First-principles data

| Crystal | System | Theory | Remark | E(substitutional Al) − E(most stable Al state there) [eV] | Energy of the Al–vacancy complex on Cu sites above the most stable Al configuration there [eV] |
|---|---|---|---|---|---|
| interfacial diffusion of Al at the Cu(111)/Ti(0001) coincidence interface | near-coincidence match 4:3, rotated through 30°, Ti layer strained in plane by -0.6% and -0.6% | DFT (PBEsol) | the same calculation in r2SCAN missed its lab check; an idealized interface | 0.00 | 0.68 |